DFT results

BaGa2As2 (space group P21/c)
functional: r2SCAN+rVV10
electrons per atom (filled shells, Ba 5p): 6.0
band centre from the valence band top (filled shells, Ba 5p): -13.52 eV
electrons per atom (filled shells, Ga 4s): 1.1
band centre from the valence band top (filled shells, Ga 4s): -6.37 eV
electrons per atom (filled shells, Ga 4p): 2.0
electrons per atom (filled shells, As 4s): 1.6

Cs2LiEuI6 (space group Fm-3m)
functional: r2SCAN+rVV10
volume: 42.7 Å³ per atom

TiMnRh2 (space group Fm-3m)
functional: DFT (r2SCAN)
magnetisation: 1.00 T
spin polarisation at Fermi level: 25 %

Bi2NiTiO6 (space group P2_1/c)
functional: r2SCAN+U
magnetic moment: 0.00 μB per atom